Au$_{2}$AgIn (No. 25), +2.4% shear, axes [001] and [100] / PBE / calculated VBM–CBM gap: 0.0 eV
Ba$_{3}$Au$_{2}$ (No. 148), at p = 2 GPa / PBEsol / calculated VBM–CBM gap: 0.0 eV